Computed values

With PBEsol, we obtain for tetragonal perovskite potassium niobate (-4.5% uniaxial strain along [001]) a calculated minimum direct energy gap of 2.167 eV. Calculations on LuSbO2 in C2/m with PBEsol yield an average DOS within approximately ±0.4 eV of the Fermi level of 0.188 states/eV per atom and a highest Gamma-point phonon wavenumber of the calculated cell of 564.5 cm⁻¹.